{"compound": "rhombohedral perovskite-structured LaAlO3(10−14) covered by Ru(0001)", "method": "r2SCAN+rVV10 with HSE06 band edges", "n-type SBH [eV]": 1.78}
{"compound": "Nb(110) on ThO2(111) (fluorite structure)", "method": "r2SCAN+rVV10 with HSE06 band edges", "n-type SBH [eV]": 1.64}
{"compound": "Mo2C on diamond(001)", "method": "r2SCAN with HSE06 band edges", "remark": "this method failed its lab check", "n-type SBH [eV]": 3.93, "p-type SBH [eV]": 1.37}
{"compound": "rock salt-structured SrO(110) covered by Ni(111)", "method": "r2SCAN+rVV10 with HSE06 band edges", "n-type SBH [eV]": 1.98}
{"compound": "hexagonal C(0001) contact on Ca3GeO(110)", "method": "r2SCAN+rVV10 with HSE06 band edges", "remark": "this method failed a lab check: a barrier's change between two metals on one substrate", "n-type SBH [eV]": 0.74, "p-type SBH [eV]": -0.13}
{"compound": "TiSi/Si(001) stack, with N segregated at the interface", "method": "r2SCAN with HSE06 band edges", "remark": "this method failed its lab check", "n-type SBH [eV]": 0.44, "p-type SBH [eV]": 0.68}
{"compound": "PtSi/6H-SiC(000-1) stack", "method": "r2SCAN with HSE06 band edges", "remark": "this method failed its lab check", "n-type SBH [eV]": 1.38, "p-type SBH [eV]": 1.53}
{"compound": "La/4H-SiC(0001) stack", "method": "r2SCAN with HSE06 band edges", "remark": "this method failed its lab check", "n-type SBH [eV]": 1.06, "p-type SBH [eV]": 2.07}
{"compound": "TiAl(110) contact on tetragonal BaTiO3(100)", "method": "r2SCAN+rVV10 with HSE06 band edges", "remark": "this method failed a lab check: a barrier's change between two metals on one substrate", "n-type SBH [eV]": 0.17, "p-type SBH [eV]": 3.11}
{"compound": "Fm-3m VN(100) on P63/mmc BN(0001)", "method": "r2SCAN+rVV10 with HSE06 band edges", "remark": "this method failed a lab check: a barrier's change between two metals on one substrate", "n-type SBH [eV]": 2.20, "p-type SBH [eV]": 3.32}
{"compound": "TiB2 on β-Ga2O3(100)", "method": "r2SCAN with HSE06 band edges", "remark": "this method failed its lab check", "n-type SBH [eV]": 0.18, "p-type SBH [eV]": 4.01}
{"compound": "Mg2La/InP(001) stack", "method": "r2SCAN with HSE06 band edges", "remark": "this method failed its lab check", "n-type SBH [eV]": 0.05, "p-type SBH [eV]": 1.29}
{"compound": "WP2/Si(110) stack", "method": "r2SCAN with HSE06 band edges", "remark": "this method failed its lab check", "n-type SBH [eV]": 0.52, "p-type SBH [eV]": 0.60}
{"compound": "WB/SiGe(110) stack", "method": "r2SCAN with HSE06 band edges", "remark": "this method failed its lab check", "n-type SBH [eV]": 0.53, "p-type SBH [eV]": 0.51}
{"compound": "Pm-3m TbHg(110) on Pnma BaCu2Se2(001)", "method": "r2SCAN+rVV10 with HSE06 band edges", "remark": "this method failed a lab check: a barrier's change between two metals on one substrate; 4f levels left out", "n-type SBH [eV]": 0.75, "p-type SBH [eV]": 0.94}
{"compound": "VTe2/1L-PdSe2 contact", "method": "r2SCAN+rVV10 with HSE06 band edges", "remark": "this method failed a lab check: a barrier's change between two contacts, against spectra", "n-type SBH [eV]": 1.135, "p-type SBH [eV]": 1.11}
{"compound": "Pd3B on SiGe(110)", "method": "r2SCAN with HSE06 band edges", "remark": "this method failed its lab check", "n-type SBH [eV]": 0.72, "p-type SBH [eV]": 0.32}
{"compound": "Hf(10-11) contact on B4C(010)", "method": "r2SCAN+rVV10 with HSE06 band edges", "remark": "this method failed a lab check: a barrier's change between two metals on one substrate", "n-type SBH [eV]": 2.22, "p-type SBH [eV]": 1.57}
{"compound": "Fd-3m LuRh2(100) on P2/c GdTaO4(001)", "method": "r2SCAN+rVV10 with HSE06 band edges", "remark": "this method failed a lab check: a barrier's change between two metals on one substrate; 4f levels left out", "n-type SBH [eV]": 1.77, "p-type SBH [eV]": 3.83}
{"compound": "aluminum replacing silicon at the interface between TiN(001) and Si(001)", "system": "1.35×10¹⁴ per cm²", "method": "DFT-r2SCAN", "remark": "an idealized interface; this method failed its lab check", "electron SBH [eV]": 0.68, "p-type Schottky barrier height [eV]": 0.10}
{"compound": "AuSn/3C-SiC(001) stack", "method": "r2SCAN with HSE06 band edges", "remark": "this method failed its lab check", "n-type SBH [eV]": 0.49, "p-type SBH [eV]": 1.73}
{"compound": "BN(0001) (layered boron nitride type) covered by Os(0001)", "method": "r2SCAN+rVV10 with HSE06 band edges", "n-type SBH [eV]": 3.63}
{"compound": "Pm-3m ScRh3(110) on R-3 CaPdF6(01-12)", "method": "r2SCAN+rVV10 with HSE06 band edges", "remark": "this method failed a lab check: a barrier's change between two metals on one substrate", "n-type SBH [eV]": 1.17, "p-type SBH [eV]": 3.27}
{"compound": "LaCu2(10-11) contact on MoSe2(0001)", "method": "r2SCAN+rVV10 with HSE06 band edges", "remark": "this method failed a lab check: a barrier's change between two metals on one substrate", "n-type SBH [eV]": 0.39, "p-type SBH [eV]": 1.01}